Simulation summary

HSE predicts that AgBS2 (I-42d) (-1% biaxial strain in the (001) plane) has a theoretical lowest direct bandgap of 3.159 eV.